DFT results

We ran PET-OMAD-S (machine-learned potential) on the (110) face of AgCu9 [P4/mmm] (5.5 Å slab) and found that its E_surf is 1.72 J/m².